Calculated properties

crystal, symmetry, theory, result
C12H12Br2CdN2, C2/c, r2SCAN+rVV10, average Bader volume of N 14.1 Å^3; average Bader volume of H 6.3 Å^3; average Bader volume of Cd 16.5 Å^3; average Bader volume of C 10.0 Å^3; average Bader volume of Br 39.2 Å^3
Al2AgOCl5, Pbca, r²SCAN, ΔE_hull 4 meV per atom; cohesion energy 3.98 eV/atom; ρ 2.59 g cm⁻³